Compound	Functional	Remark	Result
AlCo/amorphous Al₂O₃	r2SCAN with HSE06 band edges	a learned potential made the glass; doubtful	p-SBH 4.61 eV
a-SiO₂/(Cs,Sc)Ox/a-HfO₂ (Cs:Sc = 75:25 in the interlayer)	r2SCAN	a learned potential made the glass	thickness increase 3.47 angstrom; relative energy per cation (crystalline oxide = 0) -1.26 eV